crystal & symmetry & case & method & remark & result \\
\hline
Si in place of Co at the CoSi(001) (B20) / TiN(111) (N-terminated) coincidence interface & - & substituting on the most open Co site, one antisite atom per 1.15 nm², matched at 6:15 surface cells, rotated by 0°, TiN strained by 1.5% and -2.4% & r²SCAN & not checked against measurements; an idealized interface, with no sites tried inside the TiN; may not be fully relaxed; the host has moments that may be an artifact; the interface was relaxed in a higher electronic state & E$_{seg}$ relative to a substitutional site in bulk CoSi (negative if bound) -2.83 eV \\
reaction Cu(hfac)2* → Cu(CF3C(O)CC(CF3)O)(hfac)* + H* on Al-terminated θ-CuAl2(001) precovered with 1.1 hfac per nm² & - & 1.83 nm² cell, hfac: hexafluoroacetylacetonate & harmonic transition-state theory on optB88-vdW//rev-vdW-DF2 & the same calculation in rev-vdW-DF2 missed its lab check on clean surfaces' barriers; the surface itself rearranges; the layer rearranges into a higher form than its reference, and a lower one may exist; may be too fast, as any rise to the separated fragments isn't counted & lg(k$_{fwd}$/s⁻¹) at 200 °C -11.7; lg(k$_{fwd}$/s⁻¹) at 300 °C -7.2; lg(k$_{fwd}$/s⁻¹) at 400 °C -4.1; decadic logarithm of the reactive sticking coefficient at 300 °C in the absence of blocking by the layer 0.0 \\
Cl-transfer step from adsorbed SiCl$_4$ to the Ir(111) surface, SiCl$_4$* → SiCl$_3$* + Cl* & - & - & r2SCAN+rVV10//rev-vdW-DF2 & the same calculation in rev-vdW-DF2 missed its lab check; the saddle is mainly another motion than the bond's breaking & reaction barrier measured from the adsorbed reactant 0.51 eV; E$_{TS}$ relative to the gas-phase reactant -0.14 eV \\
adsorbed SiH$_3$Cl on the Ni-terminated (100) surface of δ-Ni$_2$Si (axis convention b < a < c) & - & - & detailed balance with unit sticking on optB88-vdW//rev-vdW-DF2 & the same calculation in rev-vdW-DF2 missed its lab check on binding energies & log10 of the thermal desorption rate constant k$_{des}$ in s⁻¹ at 200 °C -1.0; log10 of the thermal desorption rate constant k$_{des}$ in s⁻¹ at 300 °C 2.1; log10 of the thermal desorption rate constant k$_{des}$ in s⁻¹ at 400 °C 4.2 \\
amorphous multicomponent oxide with In, Ga and Zn cations in a mole ratio of 1:1:2 & - & O atom (bonded to 1 Ga and 2 Zn at 1.80 to 1.95 Å), pristine, quenched model 2 & r2SCAN with semicore states & such values missed their lab check; a learned potential made the glass & electric quadrupole coupling constant C_Q of the O-17 nucleus 4.41 MHz \\
gas-phase dissociative ionization e⁻ + Re(O)Me → ReO + CH3⁺ + 2 e⁻ & - & - & r2SCAN-D4//ωB97X-D3(BJ) & not checked against measurements; a ground state's spin is unsure; lacks the spin-orbit correction & thermodynamic threshold energy at 0 K 13.37 eV \\
pristine Ru(0001) slab & - & band of the symmetric C-H stretch of CH2 bonded to C and S (one mode per cell) at the reacting site after the step EtSH → SEt* + H* (EtSH dissociates at a bond to H), slab model with a cell area of 1.0 nm² & r2SCAN+rVV10 & not checked against measurements; the product may have lower forms & I$_{IR}$ per cell (E ⊥ surface) 0.6 km/mol \\
gas-phase reaction Co(CO)4 → Co(CO)3 + CO & - & - & a collision-limit estimate on CCSD(T)//PBE0-D3(BJ) & not checked against measurements & log10 of an upper bound on the high-pressure rate constant in s⁻¹ at 200 °C 2.2; log10 of an upper bound on the high-pressure rate constant in s⁻¹ at 300 °C 4.9; log10 of an upper bound on the high-pressure rate constant in s⁻¹ at 400 °C 6.8 \\
Al3Sc & Pm-3m & randomly placed interstitial H atoms, 5.8 per 100 lattice sites, begun on the site that a DFT search chose, atoms at rest, averaged over directions & LDA + Kubo-Greenwood on PBEsol geometries & not checked against measurements; the extrapolation to zero broadening is over 20% unsure; the interstitials may not be on their most stable site; another site could change it twofold or more & electrical resistivity in the T → 0 limit 10.0 μΩ·cm; ratio of residual resistivity ρ$_0$ to defect content 1.7 μΩ cm per % of sites \\
gaseous Al(OAc)3⁻ & - & doublet, rearranged, anion of: tris(acetato)aluminium & ωB97X-D3(BJ) & the ion is at best metastable & shortest Al–O distance 1.774 Å \\
dissociative electron attachment to gas-phase IrF(CO)$_2$ yielding F⁻ and Ir(CO)$_2$ & - & - & ωB97M-V//ωB97X-D3(BJ) & not checked against measurements & thermodynamic threshold energy at 0 K 1.20 eV \\
amorphous In-Ga-Zn oxide (In:Ga:Zn = 4:2:3) & - & O atom (bonded to 1 In, 1 Ga and 1 Zn at 1.83 to 2.18 Å), defect-free, quenched sample 6 & LAK on r2SCAN geometries & such values missed their lab check; a learned potential made the glass & electric quadrupole coupling constant C_Q of the O-17 nucleus 5.12 MHz \\